Within r²SCAN+rVV10, a slab model of the tetragonal HfO2 (110) surface (P42/nmc, free-standing, 6 cation layers) (indexed on a 3.6 × 3.6 × 5.2 Å cell, with 2 HCl taken up on each face per 26 Å² cell) (remark: not checked against measurements; it may have no barrier to the lower form; sensitive to the arrangement of H; only metastable; the k-mesh can miss a band edge) is found to have an ionisation energy (mean of both faces) of 8.07 eV, an electron affinity (mean of both faces) of 3.73 eV and a computed band gap (counting any surface states) of 4.34 eV.